With LAK on r2SCAN geometries, we obtain for an In atom (bonded to 6 O; 3.37 Å from the defect) at interstitial H (charge -1; as a hydroxyl; nearest metals Zn at 2.5 Å, In at 2.7 Å, In at 2.9 Å, Zn at 3.0 Å and In at 3.4 Å) in InGaZnO4 in a low-density amorphous state at 5.24 g/cm³ (remark: such values missed their lab check, which had only other elements; a learned potential made the glass; the structure isn't a minimum in HSE06; it may ionize in a larger cell; metals trap two of the electrons, and in HSE06 such forms are almost never as stable as charge +1) a quadrupole coupling C_Q of ¹¹⁵In of 232 MHz.